rev-vdW-DF2 predicts that orthorhombic SiGe3S4Se4 (#44) (remark: doubtful: it includes the strain energy of another functional's geometry) has an E_mix (ref. SiSSe and GeSSe, both Cmmm) of 1.475 meV atom⁻¹.